DFT results

When monoclinic Ba$_{5}$Te$_{3}$SSe in No. 8 (applied [001]–[010] shear of +1.8%) is calculated with PBEsol, the lowest zone-center optical phonon frequency (negative if imaginary) is 45.29 cm^-1. We ran PBEsol on tetragonal Au$_{2}$InO$_{4}$ in No. 88 and found that its lowest zone-center optical phonon frequency (negative if imaginary) is 76.26 cm^-1. When orthorhombic Ta$_{2}$FeCoPd$_{4}$ in No. 65 is calculated with EAM (force field) (remark: doubtful: it relaxed to a cell whose proportions differ from the given one's by over 8%), the lowest zone-center optical phonon frequency (negative if imaginary) is 57.60 cm^-1. We ran r2SCAN+D3(BJ)-ATM on trigonal NaIrS$_{2}$ in No. 164 and found that its lowest zone-center optical phonon frequency (negative if imaginary) is 130.8 cm^-1, its relative permittivity ε$_{r}$ (electronic contribution, averaged over directions) is 8.516 and its long-wavelength index of refraction (isotropic average) is 2.918.